Calculated properties

* NbS (P-6m2): DFT-PBEsol (remark: without LO-TO splitting) ω_max(Γ) 375 1/cm
* Ba₄Ag (Pm-3m): vdW-DF-C09 (remark: without LO-TO splitting) ω_max(Γ) 148 1/cm